Task: estimate the PET-OMat-S (machine-learned potential) result for the (0001) surface of hexagonal La2O3 [P-3m1] (6.0 Å film).
Answer: surface energy 0.65 J/m2